1. adsorbate-free Mo(110), surface Mo atom (bonded to 10 Mo, and to C of the adsorbate; level with the adsorbate-free surface's top heavy atom; one of 3 alike) beside intact adsorbed Mo(C6H6)2, coverage 0.89 per nm²: PBEsol ΔSCF on r2SCAN+rVV10 geometries (remark: its lab check passed, but had no case like this; partly dissociated, with a bond stretched by over 18%) Mo 3d5/2 core-level binding energy (CLBE, Fermi-level reference, aligned to one measured peak) 227.76 eV, Mo 3d5/2 binding energy shift relative to the substrate peak -0.13 eV
2. amorphous Al2O3 between Mo(110) electrodes with 6.2 more O per nm², Mo atom (bonded to 1 O at 2.19 Å, 9 Mo at 2.61 to 3.12 Å and 1 Y at 3.46 Å; bonded to the added Y; in the electrode's outer plane) at Y on Al's site (2.4 Å into the amorphous Al2O3 from the electrode's outer plane) in a stack: PBEsol ΔSCF on r2SCAN geometries (remark: atoms' shifts narrowly missed their lab check; one small model of the interface; the stack has a lower, rebuilt form) Mo 3d5/2 core-electron binding energy (CEBE) from the Fermi level, with one-line calibration to experiment 228.11 eV, Mo 3d XPS chemical shift from the mean line of the electrode interior in the defect-free stack -0.01 eV, initial-state (IS) core-level shift ΔE_IS of Mo 3d, with the mean binding energy inside the electrode of the defect-free system taken as zero 0.13 eV, Mo 3d final-state shift vs. the mean peak position in the electrode interior in the absence of the defect -0.14 eV
3. silicon (100) surface in the 2×1 reconstruction with one hydrogen atom bonded to each dimer atom, Mo atom (in Cl4HMo; bonded to H and 4 Cl) of reacted MoOCl4 (split into Cl4Mo (on H) and O (on Si)), coverage 0.85 per nm²: PBEsol ΔSCF on r2SCAN+rVV10 geometries (remark: its lab check passed, but had no case like this; its calibration, in a metal, may not carry over; other products may be lower; less sure, as electrons probably drifted into a level that the hole pulls down; about the mean of a spin-split line; less sure for a transition metal in a compound) Mo 3d5/2 binding energy (referenced to the vacuum level of the adsorbate-free surface, calibrated to one measured line) 234.91 eV
4. adsorbate-free Cu(100), Mo atom (in C5MoO5; bonded to 5 C, and to 4 Cu of the surface) of reacted Mo(CO)6 (split into C5MoO5 (on Cu) and CO (on Cu)), coverage 0.99 per nm²: r2SCAN ΔSCF on r2SCAN+rVV10 geometries (remark: its lab check passed, but had no case like this; its calibration, in a metal, may not carry over; other products may be lower; less sure for a transition metal in a compound) Mo 3d5/2 core-level binding energy (CLBE, Fermi-level reference, aligned to one measured peak) 228.00 eV